With HSE06, we obtain for Ga<sub>4</sub>Ir<sub>2</sub>Sc (No. 166) (remark: doubtful: it includes the strain energy of another functional's geometry) a formation energy per atom of -0.75 eV per atom.

With HISS, we obtain for Mo<sub>3</sub>TiSe<sub>4</sub>Te<sub>4</sub> (No. 156) a calculated energy gap between occupied and unoccupied states of 0.000 eV.

With GGA-PBEsol, we obtain for a substitutional Zn impurity at the Ga site (site 3 of 7) in Ga<sub>7</sub>P<sub>5</sub>Sb<sub>2</sub> (No. 8) (1/21 substitution) (remark: doubtful) a total magnetic moment per cell of 0.242 Bohr magnetons and a maximum spin magnetic moment on a single atom of 0.030 Bohr magnetons.

With GGA-PBEsol, we obtain for MnBaP<sub>2</sub>O<sub>7</sub> (No. 2) a maximum spin magnetic moment on a single atom of 4.221 Bohr magnetons.

Calculations on a substitutional Cd impurity at the Ta site in MoTaN (No. 129) (1/8 substitution) with HSE12s yield a D(E) averaged from about 0.4 eV below to about 0.4 eV above E<sub>F</sub> of 0.198 states/eV per atom.

Calculations on CoBaO<sub>2</sub> (No. 152) with GAM yield a net spin moment of 0.75 μ_B/atom.

Calculations on the (100) face of SnPd<sub>2</sub>U<sub>2</sub> (No. 127) (7.4 Å thick film) with GGA-PBEsol yield a nearest-neighbor distance averaged over all atoms of 2.804 Å, a slab thickness d between the centres of the outermost atoms of 5.734 Å and a shortest interatomic distance of 2.771 Å.

With GGA-PBEsol, we obtain for a substitutional O impurity at the Cl site in ReTl<sub>2</sub>Cl<sub>6</sub> (No. 225) (1/24 substitution) (remark: not the ground state) a total magnetic moment per cell of 9 Bohr magnetons and a maximum spin magnetic moment on a single atom of 1.856 Bohr magnetons.